Computed values

Crystal	System	Functional	Remark	Result
slab model of the tetragonal Hf0.5Zr0.5O2 (101) surface (P42/nmc, free-standing, 5 cation layers)	indexed on a 3.6 × 3.6 × 5.2 Å cell, Hf and Zr in alternate planes, with 4 × (O replaced by NH) on each face per 45 Å² cell	PBEsol on r²SCAN+rVV10 geometries	not checked against measurements; sensitive to the arrangement of H	magnitude of the difference between its faces' vacuum levels 0.02 eV
polar o-HfO2 (110) (bulk Pmn2_1, free-standing slab, 5 cation layers)	indexed on a 3.4 × 5.1 × 3.8 Å cell, with 1 HF taken up on each face per 47 Å² cell	r²SCAN+rVV10	not checked against measurements; sensitive to the arrangement of H	magnitude of the difference between its faces' vacuum levels 0.00 eV; change in ionisation energy from the bare film (from the bulk band edge, mean of both faces) 0.50 eV
antipolar o-ZrO2 (100) film (Pbca, freestanding, 6 cation layers thick)	indexed on a 10.1 × 5.3 × 5.1 Å cell, with 3 H2O taken up on each face per 27 Å² cell	PBEsol on r²SCAN+rVV10 geometries	not checked against measurements; some molecules are loosely bound and turn easily; sensitive to the arrangement of H	magnitude of the difference between its faces' vacuum levels 0.01 eV
substrate-free TiO2 film (tetragonal rutile, P42/mnm) with (001) orientation and 10 layers of cations	2×2 cell, with 4 HCl taken up on each face per 84 Å² cell	r²SCAN+rVV10	not checked against measurements; sensitive to the arrangement of H	magnitude of the difference between its faces' vacuum levels 0.02 eV; change in ionisation energy from the bare film (from the bulk band edge, mean of both faces) 2.05 eV
a free-standing (001) film of 6 cation layers cut from β (C2/m) Ga2O3	indexed on a 12.2 × 3.0 × 5.8 Å cell, 2×1 cell, with 2 × (O replaced by NH) on each face per 37 Å² cell	r²SCAN+rVV10	not checked against measurements; sensitive to the arrangement of H	magnitude of the difference between its faces' vacuum levels 0.00 eV; change in ionisation energy from the bare film (from the bulk band edge, mean of both faces) -2.32 eV
substrate-free alpha-Al2O3 film (R-3c corundum) with (01-12) orientation and 8 layers of cations	indexed on a 4.8 × 4.8 × 13.0 Å cell, with 1 HF taken up on each face per 24 Å² cell	r²SCAN on r²SCAN+rVV10 geometries	not checked against measurements; sensitive to the arrangement of H	magnitude of the difference between its faces' vacuum levels 0.00 eV
substrate-free GeO2 film (tetragonal rutile, P42/mnm) with (110) orientation and 4 layers of cations	2×1 cell, with 5 H2O taken up on each face per 36 Å² cell	LDA on r²SCAN+rVV10 geometries	not checked against measurements; some molecules are loosely bound and turn easily; sensitive to the arrangement of H	magnitude of the difference between its faces' vacuum levels 0.00 eV
freestanding ZnO thin film with (11-20) orientation and 10 cation layers derived from the wurtzite structure (P63mc)	with 3 H2O taken up on each face per 29 Å² cell	LDA on r²SCAN+rVV10 geometries	not checked against measurements; some molecules are loosely bound and turn easily; sensitive to the arrangement of H	magnitude of the difference between its faces' vacuum levels 0.01 eV
a free-standing (110) film of 10 cation layers cut from rock salt (Fm-3m) MgO	2×2 cell, with 2 HF taken up on each face per 50 Å² cell	PBEsol on r²SCAN+rVV10 geometries	not checked against measurements; sensitive to the arrangement of H	magnitude of the difference between its faces' vacuum levels 0.00 eV